Calculations on Mg-doped, O-deficient tetragonal HfO2 (P42/nmc) with Mg on 3.12% of cation sites and compensating vacancies on 1.56% of O sites (0% biaxial strain relative to the polar phase's (111) plane, lowest-energy orientation for this phase, one Hf31MgO63 SQS cell) with r2SCAN+rVV10 (remark: the tetragonal cell is distorted, and is tetragonal only on average) yield a mean Born effective charge of Mg of 2.25 e, a mean Born effective charge of Hf of 5.18 e and a mean Born effective charge of O of -2.58 e. Calculations on AlMe2Cl adsorbed on fluorinated bixbyite Y2O3(111), with 9.3 F per nm² (non-dissociative adsorption, θ = 0.52 nm⁻²) with HSE06-D3//r2SCAN+rVV10 (remark: not checked against measurements; one of several forms of this termination; counts from the monomer, though the vapour can be largely dimers) yield an adsorption energy (negative if bound) of -2.78 eV. Calculations on Al on B's site in BN (space group F-43m) with r2SCAN yield a Bader charge of the Al atom (defect charge 0) of 2.51 e. Calculations on the surface reaction HCOOH_ads → COOH_ads + H_ads on single-crystal Mo(110) with harmonic transition-state theory on r2SCAN+rVV10//rev-vdW-DF2 (remark: the same calculation in rev-vdW-DF2 missed its lab check on barriers) yield a log10 of the forward rate constant in s⁻¹ (200 °C) of 10.3, a log10 of the forward rate constant in s⁻¹ (300 °C) of 10.9, a log10 of the forward rate constant in s⁻¹ (400 °C) of 11.3, a log10 of the backward rate constant in s⁻¹ (300 °C, per site at unit coverages) of 4.6 and a log10 of the reaction probability per collision from the gas (300 °C) of 0.0. Calculations on a single substitutional S impurity in the surface plane of Ru(10-10) with BEEF-vdW on rescaled rev-vdW-DF2 geometries (remark: the same calculation in rev-vdW-DF2 missed its lab check on pure metals; metastable, as the impurity lies lower away from the site) yield a substitution energy (S taken from gaseous H2S minus H2, Ru returned to solid Ru) of -1.08 eV and a segregation energy (from the like site 4.6 Å deep, negative if this site is favored) of -3.12 eV. With harmonic transition-state theory on RPBE//rev-vdW-DF2, we obtain for the bond scission of adsorbed RuH(PF3)3 that gives RuH(PF3)2* and PF3* on the Al-terminated (100) surface of RuAl (remark: an adsorbate has partly split; only an estimate, as no saddle converged) a log10 of the backward rate constant in s⁻¹ (300 °C, per site at unit coverages) of -3.5. With scalar-relativistic r2SCAN, we obtain for an isolated neutral Se–Ir atom pair (lowest state found, E(AB) − E(A) − E(B)) (remark: not checked against measurements; lacks spin-orbit coupling, which matters here) an interaction energy (1.8 Å apart) of -0.918 eV and an interaction energy (2 Å apart) of -3.750 eV. With rev-vdW-DF2, we obtain for Ir(CO)2* → Ir(CO)* + CO* on Ir(211) (remark: this method puts whole depositions too far uphill) a reaction energy (each species adsorbed separately) of -0.34 eV. With r2SCAN, we obtain for a Ga atom (bonded to 4 O; 3.54 Å from the defect) at interstitial H (charge -1; as H on metal; nearest metals Zn at 1.6 Å, In at 2.1 Å, Ga at 2.4 Å, Ga at 3.1 Å and Ga at 3.2 Å) in amorphous mixed oxide of indium, gallium and zinc in the atomic proportions 1:3:2 (remark: not checked against measurements; a learned potential made the glass; usually not the lowest form at this charge; includes a lasting rearrangement of the glass; without the cell's charged background, about 0.2 eV higher per unit of positive charge; with the core hole its sign may differ) an initial-state Ga 1s binding-energy shift (relative to its element's mean in the defect-free film) of 0.05 eV and an initial-state Ga 1s binding-energy shift (relative to the same atom without the defect) of 0.11 eV. Calculations on the first transition state in the aqueous cleavage of the Ge-F bond of [GeF4-F]⁻ by water (3 further explicit waters, in pure water, associative path; at this point: Ge-O forms) with ωB97M-V/SMD//B3LYP-D4 yield a Ge-F Wiberg bond order (bond to the leaving group) of 0.61, an intrinsic atomic orbital charge on the central Ge of 1.96 e and an intrinsic atomic orbital charge on the leaving F of -0.58 e. Calculations on Ba-doped SrTiO3 perovskite (1 Ba replacing Sr per 4 f.u.) ((001) film clamped to the lattice of SrRuO3, space group Pm, pseudocubic axes a ≤ b, single domain at 0 K and fixed strain) with LDA (remark: the same calculation in r2SCAN+rVV10 missed its lab check; for one orientation of the dopants; the cell is polar, so this may be a frozen ferroelectric's response; its symmetry isn't settled; omits the quantum motion that keeps real SrTiO3 non-polar) yield a lower bound on the mean static permittivity of 380, a static permittivity normal to the film of 158, a lower bound on the static permittivity along a of 490, a lower bound on the static permittivity along b of 490 and a static permittivity along c of 158. Calculations on the reaction O-H* + Zr(NMe2)4 → O-Zr(NMe2)3* + HNMe2 (Zr(NMe2)4 = tetrakis(dimethylamido)zirconium) on amorphous Al2O3 with 7.2 OH per nm² (1.11 nm² cell) with rev-vdW-DF2//r2SCAN+rVV10 (remark: r2SCAN+rVV10 missed its lab check on barriers; crowded by its periodic images; one patch of a glass that a learned potential made; the slab has a lower form) yield a transition-state energy (relative to the separated reactants) of -1.68 eV. With r2SCAN with HSE06 band edges, we obtain for As on O's site in alpha-TeO2 (space group P41212) (remark: the host's gap may be too narrow; this method missed its lab check) a transition level above valence band (+3/+1) of 2.17 eV, a transition level below conduction band (+3/+1) of 2.00 eV, a transition level above valence band (+1/-1) of 2.29 eV and a transition level below conduction band (+1/-1) of 1.88 eV. With LAK on r2SCAN geometries, we obtain for an O atom (bonded to 1 In, 1 Ga and 2 Zn; 2.41 Å from the defect) at an O vacancy holding one H (charge -1; as H on metal; the missing O was bonded to 2 In, 1 Ga and 1 Zn; nearest metals In at 2.0 Å, Zn at 2.0 Å, Ga at 2.5 Å, In at 2.6 Å and Zn at 3.1 Å) in amorphous mixed oxide of indium, gallium and zinc in the atomic proportions 1:3:6 (remark: such values missed their lab check; a learned potential made the glass; the structure isn't a minimum in HSE06; metals trap two of the electrons, and in HSE06 such forms are almost never as stable as charge +1; includes a lasting rearrangement of the glass) a quadrupole coupling C_Q of ¹⁷O of -2.81 MHz. With ωB97M(2)//PBE0-D3(BJ), we obtain for the gas-phase reaction SnHCl3 → SnHCl2 + Cl a bond dissociation enthalpy at 298 K of 368.9 kJ/mol. With optB88-vdW//rev-vdW-DF2, we obtain for CH3NCH2 on Al/Sc-terminated Al3Sc(111) (remark: the same calculation in rev-vdW-DF2 missed its lab check on binding energies) a harmonic free energy of adsorption at 10 Pa (200 °C) of -0.73 eV, a harmonic free energy of adsorption at 10 Pa (300 °C) of -0.46 eV and a harmonic free energy of adsorption at 10 Pa (400 °C) of -0.20 eV. With r2SCAN, we obtain for the interphase boundary between the (110) faces of bcc molybdenum and CsCl-structure RuSi (stack given from the bottom upwards, 11:6 matched surface cells, coherency strain up to 1.8%, azimuthal misorientation 9° between successive crystals' close-packed rows) (remark: an idealized interface) an interlayer spacing (between the lower Mo and the upper RuSi) of 2.31 Å, a shortest Mo-Si distance (between the lower Mo and the upper RuSi) of 2.47 Å and a shortest Mo-Ru distance (between the lower Mo and the upper RuSi) of 2.57 Å. Calculations on the reaction O-H* + Ru(EtCp)2 → O-Ru(EtCp)* + EtCpH (Ru(EtCp)2 = bis(ethylcyclopentadienyl)ruthenium) at a full inhibitor layer of butyl(dimethylamino)dimethylsilane (bound by SiMe2(nBu)(NMe2) + H* → SiC6H15* + C2H7N; 2.1 per nm²), less one molecule per cell, on a-SiO2 with a surface OH coverage of 4.1 per nm² (1.45 nm² surface unit cell) with rev-vdW-DF2//r2SCAN+rVV10 (remark: not checked against measurements; an unconfirmed saddle; one patch of a glass that a learned potential made; the slab has a lower form) yield a transition-state energy (relative to the separated reactants) of 0.98 eV and an activation barrier (from the adsorbed state) of 1.98 eV. With scalar-relativistic LDA, we obtain for an isolated neutral B–Sc atom pair (lowest state found, E(AB) − E(A) − E(B)) (remark: not checked against measurements) an interaction energy (0.35 Å apart) of 709.1 eV, an interaction energy (0.4 Å apart) of 507.7 eV, an interaction energy (0.45 Å apart) of 376.2 eV, an interaction energy (0.5 Å apart) of 286.3 eV, an interaction energy (0.6 Å apart) of 171.4 eV and an interaction energy (0.7 Å apart) of 100.6 eV. Calculations on the gas-phase dissociative electron attachment e⁻ + Ru(EtCp) → Ru + EtCp⁻ with PBE0-D3(BJ)//ωB97X-D3(BJ) (remark: not checked against measurements; an atom's spin-orbit lowering may be too small) yield a thermochemical threshold energy at 0 K of 1.43 eV. Calculations on fcc Cu(100) with one surface Cu vacancy per cell (lateral cell area of 102 Å²) with r2SCAN + Boltzmann transport (remark: this method missed its lab check) yield a diffuseness 1 - p of electron scattering (share of drift momentum lost, 0 if specular) of 0.173, an added resistivity times thickness per surface of a thick film of 1.97 μΩ cm nm, a diffuse-scattering cross-section per defect of 17.0 Å² and a rise in resistivity times thickness over the clean surface's, scaled to one defect per nm² of 1.94 μΩ cm nm. Calculations on the gas-phase reaction SiMe → Si + Me with PBE0-D3(BJ) yield a Si-C distance to the leaving ligand in the reactant of 1.888 Å, a total Wiberg-Mayer bond order to the leaving ligand of 1.02, a relaxed force constant of the bond that breaks of 245 N/m, a Bader charge on the leaving ligand in the reactant of -0.73 e and an electronic dissociation energy to unrelaxed fragments of 337 kJ/mol. With HSE06-D3(BJ)//r2SCAN+rVV10, we obtain for the reaction MoOF4 → MoOF3* + F* on (0001) surface of wurtzite CoO bearing 5.7 bridging OH groups per square nanometre, representing cobalt native oxide (1.40 nm² surface unit cell) (remark: r2SCAN+rVV10 missed its lab check on barriers; a higher saddle may lie on the way; includes a rearrangement of the surface; other bonds change too) an activation barrier (from the adsorbed state) of 0.75 eV. Calculations on Ca-doped SrTiO3 perovskite (3 Ca replacing Sr per 8 f.u.) (one quasi-random atomic arrangement, vanishing stress tensor, symmetry Pm, pseudo-cubic axes a, b, c from shortest to longest) with PBEsol on r2SCAN+rVV10 geometries (remark: this method missed its lab check) yield an optical permittivity along a of 6.24, an optical permittivity along b of 6.21 and an optical permittivity along c of 6.06. Calculations on the reaction Co(C2H4)Cl* → CoCl* + C2H4* on Co(0001) with rev-vdW-DF2 (remark: this method missed its lab check) yield an activation barrier from the adsorbed reactant of 0.35 eV. Calculations on an isolated pair of neutral Zr and Sb atoms (lowest electronic state found, head-on collision, by centre-of-mass energy) with scalar-relativistic r2SCAN (remark: not checked against measurements) yield a distance of closest approach (at 300 eV) of 0.951 Å, a distance of closest approach (at 1000 eV) of 0.701 Å and a distance of closest approach (at 3000 eV) of 0.4967 Å. With PBE0-D3(BJ)//ωB97X-D3(BJ), we obtain for the gas-phase dissociative electron attachment e⁻ + HfEtCl → HfEt + Cl⁻ (remark: not checked against measurements; the spin-orbit correction may lower a closed shell slightly too much) a thermochemical threshold energy at 0 K of 1.68 eV. With optB88-vdW//rev-vdW-DF2, we obtain for the decomposition of adsorbed C5H5 to adsorbed cyclo[CCHCHCHCH] and adsorbed H over Al/Ni-terminated NiAl(110) (remark: the same calculation in rev-vdW-DF2 missed its lab check; the barrier may be too low, as DFT didn't follow the whole path) an activation barrier from the adsorbed reactant of 1.00 eV. Calculations on the decomposition of adsorbed C5H5 to adsorbed cyclo[CCHCHCHCH] and adsorbed H over Al/Co-terminated CoAl(110) with optB88-vdW//rev-vdW-DF2 (remark: not checked against measurements) yield a reaction energy (each species adsorbed separately) of 0.15 eV. Calculations on the gas-phase dissociative ionization e⁻ + CF3OCF=CF2 → CF2CFO⁺ + CF3 + 2 e⁻ (parent molecule: perfluoro(methyl vinyl ether)) with ωB97M-V//ωB97X-D3(BJ) yield a thermochemical threshold energy at 0 K of 11.93 eV. Calculations on the reaction Si-C + H2 → Si-H + H-C of one molecule with one Si-C bond in amorphous hydrogenated silicon carbide (a-SiC:H) containing 42 at.% hydrogen (Si40C44H60 model) (at one 1.94 Å bond picked for a low transition state, with the attacked Si bonded to 3 C and 1 Si, and the leaving C to 1 H and 3 Si at angles of 105°, 111° and 112° to the bond) with rev-vdW-DF2 on r2SCAN+rVV10 geometries (remark: not checked against measurements; the glass is a bond-switching model) yield an energy of the molecule beside the bond before it reacts (relative to the free gas and the empty glass) of 0.79 eV. Calculations on a Zn atom (bonded to 4 O; 3.55 Å from the defect) at an O vacancy holding one H (charge -1; as H on metal; the missing O was bonded to 3 Ga; nearest metals Ga at 1.8 Å, Ga at 1.9 Å, Ga at 2.3 Å, Zn at 3.1 Å and Zn at 3.2 Å) in a-Ga-Zn-O (cation ratio Ga:Zn = 1:1) with HSE06 on r2SCAN geometries (remark: such values missed their lab check; a learned potential made the glass; metals trap two of the electrons, and in HSE06 such forms are almost never as stable as charge +1) yield a quadrupole coupling C_Q of ⁶⁷Zn of 17.6 MHz.